{"compound": "Ga1 Ho3 S6", "space_group": "Cmc2_1", "system": "(221) facet", "method": "r2SCAN", "surface formation energy [J/m^2]": 0.61}
{"compound": "Ag8Ga7AlO16", "space_group": "R-3m", "system": "(11-20) surface", "method": "r2SCAN", "surface formation energy [J/m^2]": 1.09}